{"compound": "Ca₃Ti₂O₇ (100) grown on La₂Si₂O₇ (011)", "method": "r2SCAN+rVV10", "ideal work of separation (W_sep) [J/m^2]": 1.23, "minimum atom–atom distance between film and substrate [Å]": 2.28, "dipole-induced potential shift at the interface [eV]": 0.61}
{"compound": "Fm-3m VN(100) on P63/mmc BN(0001)", "method": "r2SCAN+rVV10", "remark": "this method failed a lab check: work of separation", "ideal work of separation (W_sep) [J/m^2]": 0.46}
{"compound": "F-43m BP(110) on R-3m AgInO2(01-12)", "method": "r2SCAN+rVV10", "ideal work of separation (W_sep) [J/m^2]": 2.09, "minimum atom–atom distance between film and substrate [Å]": 1.41, "dipole-induced potential shift at the interface [eV]": 0.87}
{"compound": "Pt₂Si (112) grown on cubic La₂O₃ (110)", "method": "r2SCAN+rVV10", "remark": "this method failed a lab check: work of separation", "ideal work of separation (W_sep) [J/m^2]": 1.50}
{"compound": "LaSF (001) grown on V₂Se₉ (110)", "method": "r2SCAN+rVV10", "ideal work of separation (W_sep) [J/m^2]": 0.35, "minimum atom–atom distance between film and substrate [Å]": 2.99, "dipole-induced potential shift at the interface [eV]": 0.29}
{"compound": "P63/mmc Sm(0001) on R3m GeTe(11-20)", "method": "r2SCAN+rVV10", "remark": "this method failed a lab check: work of separation", "ideal work of separation (W_sep) [J/m^2]": 3.67}
{"compound": "WC (101̄0) grown on AuSn (101̄0)", "method": "r2SCAN+rVV10", "ideal work of separation (W_sep) [J/m^2]": 1.63, "minimum atom–atom distance between film and substrate [Å]": 2.18, "contact potential Vc [eV]": 1.14}
{"compound": "Pa-3 MgTe2(100) on Fm-3m PbSe(100)", "method": "r2SCAN+rVV10", "ideal work of separation (W_sep) [J/m^2]": 0.34, "minimum atom–atom distance between film and substrate [Å]": 3.24, "dipole-induced potential shift at the interface [eV]": 0.13}
{"compound": "CaAg (010) grown on trigonal La₂O₃ (011̄1)", "method": "r2SCAN+rVV10", "remark": "this method failed a lab check: work of separation", "ideal work of separation (W_sep) [J/m^2]": 0.87}
{"compound": "PrH₂ (110) grown on Zr₃GeO₈ (101)", "method": "r2SCAN+rVV10", "remark": "this method failed a lab check: work of separation", "ideal work of separation (W_sep) [J/m^2]": 1.97}
{"compound": "Sc₂S₃ (001) grown on tetragonal HfO₂ (100)", "method": "r2SCAN+rVV10", "ideal work of separation (W_sep) [J/m^2]": 1.42, "minimum atom–atom distance between film and substrate [Å]": 2.11, "dipole-induced potential shift at the interface [eV]": 1.20}
{"compound": "hexagonal BN (0001) grown on SnSe₂ (0001)", "method": "r2SCAN+rVV10", "ideal work of separation (W_sep) [J/m^2]": 0.30, "minimum atom–atom distance between film and substrate [Å]": 3.40, "dipole-induced potential shift at the interface [eV]": -0.25}